{"formula": "orthorhombic SrMg3In", "sg": "Immm", "case": "no spin", "xc": "r2SCAN meta-GGA", "mass density [g/cm^3]": 3.39, "E_coh [eV/atom]": 2.09, "DOS at the Fermi level [per eV per atom]": 0.59}
{"formula": "Fe2ScF9", "sg": "P-3m1", "xc": "r²SCAN+U", "modulus of rigidity [GPa]": 49, "E [GPa]": 127}
{"formula": "trigonal CoZrRuO6", "sg": "P312", "xc": "r²SCAN+U", "computed bandgap [eV]": 1.2}
{"formula": "tetragonal Li2B3O4N", "sg": "I-4m2", "xc": "AFQMC on cohesion (against r²SCAN)", "cohesive energy correction ΔE_coh from AFQMC [eV/atom]": -0.03}
{"formula": "BaAl2S4", "sg": "I422", "xc": "the RPA on formation and cohesion (on r²SCAN's orbitals)", "random-phase-approximation (RPA) formation energy [eV/atom]": -1.78, "atomisation energy per atom within the random phase approximation (RPA) [eV/atom]": 4.52}
{"formula": "tetragonal NbVO5", "sg": "P42/m", "xc": "r2SCAN meta-GGA", "magnetization M [μ_B/atom]": 0.0}
{"formula": "MgNb2RuSe6", "sg": "P-1", "xc": "r²SCAN+rVV10", "magnetization M [μ_B/atom]": 0.0}
{"formula": "monoclinic CuHgO2", "sg": "P21/c", "xc": "r2SCAN meta-GGA", "computed smallest direct band-gap energy Eg,dir [eV]": 1.10}
{"formula": "Ga4GeSb2Se", "sg": "I-42m", "xc": "G₀W₀@HSE06 with spin-orbit coupling", "E_inv (G0W0, negative for inverted bands) [eV]": 0.74, "energy margin of the class assignment at the G0W0 level [eV]": 0.74, "lasting inversion energy from one-shot GW [eV]": 0.74}
{"formula": "orthorhombic Co2MnO3", "sg": "Imm2", "xc": "r²SCAN+U", "mass density [g/cm^3]": 4.98, "energy above the lowest-energy combination of other phases [meV per atom]": 11}
{"formula": "monoclinic NiFeO2(OH)2", "sg": "Cc", "xc": "r²SCAN+U", "computed smallest direct band-gap energy Eg,dir [eV]": 0.44}
{"formula": "tetragonal LiGaSiSe4(100) surface", "sg": "I-4", "xc": "r2SCAN meta-GGA", "VBM depth below vacuum [eV]": 6.1}
{"formula": "rhombohedral Mg2AlNbO6", "sg": "R3", "case": "gap: HSE06, wavelength: 589, thickness: 500", "xc": "an independent-particle absorption spectrum (r²SCAN, shifted to HSE06's gap)", "computed offset of the absorption edge above Eg [eV]": 0.02, "n at 589 nm": 1.96, "optical birefringence at 589 nm": 0.091}
{"formula": "TaMo2N5", "sg": "Pca21", "xc": "r2SCAN meta-GGA", "computed smallest direct band-gap energy Eg,dir [eV]": 1.61}
{"formula": "trigonal CoFeIn2O6", "sg": "P3m1", "xc": "r²SCAN+U", "V/N [Å³/atom]": 12}
{"formula": "Bi3Ni3O11", "sg": "Pn-3", "xc": "r2SCAN meta-GGA", "remark": "the magnetic order is undecided", "max. atomic moment [μB]": 0.11, "μ_0M_s [T]": 0.06, "magnetic energy difference ΔE = E_other − EFM (lowest-energy other order) [meV per magnetic atom]": 3}
{"formula": "monoclinic La4Co5Ir", "sg": "C2/m", "xc": "r2SCAN meta-GGA", "magnetization M [μ_B/atom]": 0.0}
{"formula": "tetragonal ordered Sr0.2Ca0.8O", "sg": "I4/m", "xc": "AFQMC on cohesion (against r²SCAN)", "cohesive energy correction ΔE_coh from AFQMC [eV/atom]": -0.15}
{"formula": "GaP3N6", "sg": "P21", "xc": "r²SCAN+rVV10", "magnetization M [μ_B/atom]": 0.0}
{"formula": "orthorhombic GeTeSe", "sg": "Pbcn", "xc": "r²SCAN+rVV10", "magnetization M [μ_B/atom]": 0.0}
{"formula": "K2Pt3TiCl12", "sg": "P-1", "case": "start: HSE06", "xc": "derived from G₀W₀@HSE06", "ΔEg (G₀W₀ − HSE06) [eV]": 1.32}
{"formula": "NiHfSe4", "sg": "Pnma", "xc": "r²SCAN+rVV10", "V/N [Å³/atom]": 22}
{"formula": "monoclinic Cu2MnFeIn2O8", "sg": "P21/m", "xc": "r²SCAN+U", "remark": "the magnetic order is undecided", "magnetization M [μ_B/atom]": 0.1}
{"formula": "tetragonal Fe3CoAl4", "sg": "P4/mmm", "xc": "r²SCAN+DMFT at 600 K with a fixed double counting", "proportion of states on the magnetic ions at the poorer edge of the DMFT band gap, defined as 0 if the gap is absent or set by a broad band [%]": 0.00}